Simulation summary

| crystal | case | theory | remark | molecular adsorption energy (negative if bound) [eV] |
|---|---|---|---|---|
| (0001) surface of β-Si<sub>3</sub>N<sub>4</sub> bearing 6.0 Si-H bonds and 6.0 NH groups per square nanometer | RuO4 adsorbed, simulation cell cross-section 1.50 nm² | rev-vdW-DF2//r²SCAN+rVV10 | not checked against measurements; an electron probably moves on adsorption | -0.46 |
| amorphous SiO2 with 4.1 OH per nm² | bis(tert-butylimido)bis(dimethylamido)molybdenum adsorbed on a full inhibitor layer of (dimethylamino)trimethylsilane (bound by SiMe3(NMe2) + H* → SiC3H9* + C2H7N; 2.8 per nm²), 1.45 nm² cell | rev-vdW-DF2//r²SCAN+rVV10 | not checked against measurements; one patch of a glass that a learned potential made; the slab has a lower form | -0.54 |
| bare Ru(0001) surface | bis(ethylcyclopentadienyl)ruthenium adsorbed on a full inhibitor layer of butylamine (bound by BuNH2 → C4H10N* + ½ H2; 2.5 per nm²), less one molecule per cell,, simulation cell cross-section 1.57 nm² | optB88-vdW//r²SCAN+rVV10 | not checked against measurements | -1.21 |
| bare W(110) surface | (cyclopentadienyl)tris(dimethylamido)hafnium adsorbed on a full inhibitor layer of benzotriazole (bound by benzotriazole → C6H5N3*; 2.0 per nm²), simulation cell cross-section 1.48 nm² | r²SCAN+rVV10 | not checked against measurements; the adsorbed precursor has a lower state, perhaps behind a barrier | -1.25 |
| amorphous Al2O3 with 7.2 OH per nm² | bis(ethylcyclopentadienyl)ruthenium adsorbed on a full inhibitor layer of aniline (bound by aniline + OH* → C6H6N* + H2O; 4.5 per nm²), less one molecule per cell,, 1.11 nm² cell | ωB97M-V//r²SCAN+rVV10 | not checked against measurements; crowded by its periodic images; one patch of a glass that a learned potential made; the slab has a lower form | -0.84 |